Computed values

| formula | space group | theory | surface energy in the random phase approximation [J/m2] |
|---|---|---|---|
| NiAs-type molybdenum mononitride | P63/mmc | RPA on RPBE's orbitals, for r²SCAN's lowest face | 2.31 |
| VNiPt | Imm2 | RPA on RPBE's orbitals, for r²SCAN's lowest face | 2.36 |
| Hf3TiC4 | Pm-3m | RPA on RPBE's orbitals, for r²SCAN's lowest face | 2.07 |
| Li2CuAl | F-43m | RPA on RPBE's orbitals, for r²SCAN's lowest face | 0.90 |
| Ca2PdO3 | Immm | RPA on RPBE's orbitals, for r²SCAN's lowest face | 1.04 |
| simple hexagonal tin | - | RPA on RPBE's orbitals, for r²SCAN+rVV10's lowest face | 0.59 |
| RbScO2 | P63/mmc | RPA on RPBE's orbitals, for r²SCAN+rVV10's lowest face | 0.82 |
| SrHfAs2 | R-3m | RPA on RPBE's orbitals, for r²SCAN+rVV10's lowest face | 0.69 |